With DFT-r2SCAN, we obtain for Er1 O4 Ta1 (No. 13) a high-frequency dielectric constant of 4.33, a frequency of the lowest-lying optic mode at the zone centre of 104 1/cm, a highest Γ-point phonon frequency including LO–TO splitting of 828 1/cm and a mean wavenumber of the polar vibrational modes of 205 1/cm.
With r2SCAN+rVV10, harmonic, we obtain for K7 Na1 Se3 (No. 186) (element: K) a 1D u$_{rms}$(K) at 298 K (r2SCAN) of 0.210 angstrom.
Calculations on Mo5 Nb1 (No. 65) (wavelength: 633, thickness: 10) with r2SCAN, from the optical spectrum yield an intraband plasma energy ħω_p of 7.55 eV.
Calculations on Ni2SiP3 (P21) with DFT-PBEsol yield an enthalpy of formation of -0.4 eV atom⁻¹.
Calculations on As3 Si1 Ti2 (No. 115) with DFT-r2SCAN yield a ρ$_{calc}$ of 5.98 g/cm^3, a formation energy ΔE$_{cp}$ relative to the most competing phases of 77 meV atom⁻¹, a cohesive energy (E$_{coh}$) of 4.45 eV atom⁻¹ and a Fermi-level density of states of 0.29 per eV per atom.
Calculations on fluoroperovskite CsCaF$_{3}$ with DFT-HSE06 yield a magnetic moment per atom of 0.0 μB/atom.
With DFT-HSE06, we obtain for ordered Cs$_{0.5}$Li$_{0.5}$NH$_{2}$ (No. 180) a theoretical band gap E$_{g}$ of 3.8 eV.
Calculations on Be1 F4 Ge1 (No. 4) with DFT-r2SCAN yield a magnetic moment per atom of 0.0 μB/atom.
Calculations on C1 Ta1 (No. 194) with isotropic Eliashberg theory in PBEsol yield a superconducting T$_{c}$ within the isotropic approximation to Eliashberg theory of 0.0 K. Experimentally, C1 Ta1 (Fm-3m) has a superconducting temperature of 10.1 K.
With DFT-r2SCAN, we obtain for Be2 Lu1 Si2 (No. 139) a ρ$_{calc}$ of 5.84 g/cm^3, a formation energy ΔE$_{cp}$ relative to the most competing phases of 148 meV atom⁻¹, a cohesive energy (E$_{coh}$) of 4.52 eV atom⁻¹ and a Fermi-level density of states of 0.31 per eV per atom.
Calculations on Ba1 Pt1 (No. 194) with DFT-r2SCAN yield a ρ(300 K) of 29 micro-ohm cm.
Calculations on Ga3 Pt2 (No. 164) with DFT-r2SCAN yield a phonon-limited resistivity at 300 K along the most conductive direction (r2SCAN) of 18.18 micro-ohm cm.
With r2SCAN+D4, we obtain for F1 S1 Sc1 (No. 12) a frequency of the lowest-lying optic mode at the zone centre of 85 1/cm and a highest Γ-point phonon frequency including LO–TO splitting of 598 1/cm.
Calculations on TiP-type ZrAs (P63/mmc) with DFT-r2SCAN yield a current spin polarization (I$_{maj}$ − I$_{min}$)/(I$_{maj}$ + I$_{min}$) of 0.0 %.
Calculations on Ge2 Ir1 Th2 (No. 12) with DFT-r2SCAN yield an enthalpy of formation of -0.9 eV atom⁻¹.
With r2SCAN, at 0 K, by one route, we obtain for Ge1 Na1 S4 Y1 (No. 4) a P$_{s}$ of 2.7 μC cm⁻².